DFT results

monoclinic BaMg₃(P₂O₇)₂ (space group P2₁/c, No. 14) by r²SCAN => constant-volume specific heat capacity at 298 K 0.636 J g⁻¹ K⁻¹
tetragonal BeZnGe₂As₄ (space group I4̄, No. 82) by r²SCAN => constant-volume specific heat capacity at 298 K 0.344 J g⁻¹ K⁻¹